crystal, space group, system, theory, result
CoNiSi2, Pmc21, -1.6% biaxial strain in the (001) plane, DFT (PBE), density of states within about 0.2 eV of the Fermi level 0.352 states/eV per atom
KScSn₂O₆, No. 123, -, DFT (PBEsol), volume 12.8 Å³ per atom
In3AlGa2P6, P31m, +1% biaxial strain in the (0001) plane, optB86b-vdW, mean electron mass 0.14 electron masses
ordered Mg₀.₁₂₅Zn₀.₈₇₅O, No. 6, -0.8% biaxial strain in the (010) plane, rigid-ion Morse (force field), volume 11.6 Å³ per atom